With r2SCAN, we obtain for Zr4CuSi4 in C2/m an absorption of a small sphere in water (400 to 700 nm) of 14 μm²/μm³ and an absorption of a small sphere in water (700 to 1350 nm) of 4.7 μm²/μm³.

With r2SCAN, we obtain for Zr2Mo in C2/m an absorption of a small sphere in water (400 to 700 nm) of 11 μm²/μm³ and an absorption of a small sphere in water (700 to 1350 nm) of 5.1 μm²/μm³.

With r2SCAN, we obtain for Ba3Au4Zn7 intermetallic in C2/m, #12 an absorption of a small sphere in water (400 to 700 nm) of 20 μm²/μm³ and an absorption of a small sphere in water (700 to 1350 nm) of 5.1 μm²/μm³.

Calculations on Zr2V3Ru intermetallic in P6_3/mmc, #194 with r2SCAN yield an absorption of a small sphere in water (400 to 700 nm) of 11 μm²/μm³ and an absorption of a small sphere in water (700 to 1350 nm) of 3.0 μm²/μm³.

With r2SCAN, we obtain for Ca2RhIrSn4 intermetallic in Amm2, #38 an absorption of a small sphere in water (400 to 700 nm) of 17 μm²/μm³ and an absorption of a small sphere in water (700 to 1350 nm) of 7.6 μm²/μm³.

With r2SCAN, we obtain for Ca2Ru2BP2 in C2/m, #12 an absorption of a small sphere in water (400 to 700 nm) of 15 μm²/μm³ and an absorption of a small sphere in water (700 to 1350 nm) of 8.0 μm²/μm³.

Calculations on VRhH (vanadium rhodium hydride) in P4/mmm, #123 with r2SCAN yield an absorption of a small sphere in water (400 to 700 nm) of 8.9 μm²/μm³ and an absorption of a small sphere in water (700 to 1350 nm) of 3.5 μm²/μm³.

Calculations on Y2MgNi4Sn3 intermetallic in P-4m2, #115 with r2SCAN yield an absorption of a small sphere in water (400 to 700 nm) of 22 μm²/μm³ and an absorption of a small sphere in water (700 to 1350 nm) of 7.2 μm²/μm³.

With r2SCAN, we obtain for MgAg2 in Cmcm an absorption of a small sphere in water (400 to 700 nm) of 27 μm²/μm³ and an absorption of a small sphere in water (700 to 1350 nm) of 1.2 μm²/μm³.

With r2SCAN, we obtain for NiCu4Zn intermetallic in C2/m, #12 an absorption of a small sphere in water (400 to 700 nm) of 20 μm²/μm³ and an absorption of a small sphere in water (700 to 1350 nm) of 4.4 μm²/μm³.

Calculations on BaMgAgAl in R3m with r2SCAN yield an absorption of a small sphere in water (400 to 700 nm) of 23 μm²/μm³ and an absorption of a small sphere in water (700 to 1350 nm) of 7.2 μm²/μm³.

With r2SCAN, we obtain for Cu3Ag intermetallic in Pmmm, #47 an absorption of a small sphere in water (400 to 700 nm) of 30 μm²/μm³ and an absorption of a small sphere in water (700 to 1350 nm) of 0.95 μm²/μm³.